DFT results

tetragonal La₂Rh₄Ge₃Sb (P4̄m2) by r2SCAN → plasma frequency 3.84 eV, r.m.s. Fermi speed 4.82 ×10⁵ m/s, product of electrical resistivity ρ and carrier mean free path λ 16.4 ×10⁻¹⁶ Ω m², minimum plasma energy ħω_p 2.23 eV, maximum Drude plasma frequency 4.43 eV, electrical resistivity times electron mean free path (ρ·λ) for transport along the best axis 12.4 ×10⁻¹⁶ Ω m²